First-principles data

[DFT-LDA] Hf3Zr2S2Se8 [Cm] (remark: doubtful: it includes the strain energy of another functional's geometry): formation energy = -1.5 eV/atom
[r2SCAN+rVV10] Mo3WO12 [Cm]: formation energy = -2.1 eV/atom
[r2SCAN meta-GGA] Co₆Al₅Ga₃ [Pm]: formation energy = -0.3 eV/atom
[SOGGA] Sc₄IrBi₂ [I4/mcm] (remark: doubtful: it includes the strain energy of another functional's geometry): formation energy = -0.8 eV/atom
[DFT (PBEsol)] CdZn₂Te₃ [Cmc2₁]: formation energy = -0.4 eV/atom
[DFT (PBEsol)] NbCr₆Sn₃Ge₃ [P3m1]: formation energy = 0.1 eV/atom
[r2SCAN+rVV10] MoZnInF₆ [P312] (remark: doubtful: it includes the strain energy of another functional's geometry): formation energy = -2.4 eV/atom
[DFT-LDA] MgMoO₄ [C2/c] (remark: doubtful: it includes the strain energy of another functional's geometry): formation energy = -2.6 eV/atom [observed: MgMoO4 (monoclinic, C2/m): formation enthalpy -1400.4 kJ/mol (298 K)]
[r2SCAN+rVV10] Pt₂NiAg [R3̄m] (remark: doubtful: it includes the strain energy of another functional's geometry): formation energy = -0.1 eV/atom
[r2SCAN+rVV10] Ru2Co2NiAl5 [Amm2] (remark: doubtful: it includes the strain energy of another functional's geometry): formation energy = -0.7 eV/atom
[MS0] SrCaAuAg [F4̄3m] (remark: doubtful: it includes the strain energy of another functional's geometry): formation energy = -0.5 eV/atom
[SevenNet-0+D3(BJ) (machine-learned potential)] K₃Ag₃As₂ [R3̄m]: formation energy = -0.3 eV/atom
[GAM] RbScTe₂ [P6₃/mmc] (remark: doubtful: it includes the strain energy of another functional's geometry): formation energy = -0.9 eV/atom
[optB86b-vdW] AgPd₅InSb [I4mm] (remark: doubtful: it includes the strain energy of another functional's geometry): formation energy = -0.3 eV/atom
[r2SCAN meta-GGA] Sc₂InAlN₄ [P4mm]: formation energy = -1.3 eV/atom
[MACE-MPA-0 (machine-learned potential)] ZrIr6Al5 [Cmmm]: formation energy = -0.9 eV/atom
[SCAN+rVV10] Ti₃Al₇ [C2/m] (remark: doubtful: it includes the strain energy of another functional's geometry): formation energy = -0.4 eV/atom
[DFT-LDA] CsKMoOF₅ [Imm2] (remark: doubtful: it includes the strain energy of another functional's geometry): formation energy = -2.9 eV/atom
[MS-B86bl] CaHgSn [P6₃mc] (remark: doubtful: it includes the strain energy of another functional's geometry): formation energy = -0.6 eV/atom
[DFT (PBEsol)] InAl3P3Sb [R3m]: formation energy = -0.3 eV/atom
[DFT (PBEsol)] YNiCu [Pmma]: formation energy = -0.3 eV/atom
[r2SCAN+D3(BJ)] MgSn7O8 [Amm2], sheet, 1 layer: formation energy = -1.5 eV/atom
[rev-vdW-DF2] Mg₄Al₃GaTe₄Se₆ [Cm]: formation energy = -0.8 eV/atom
[DFT-LDA] MoCo₅ [P6̄2m] (remark: doubtful: it includes the strain energy of another functional's geometry): formation energy = 0.0 eV/atom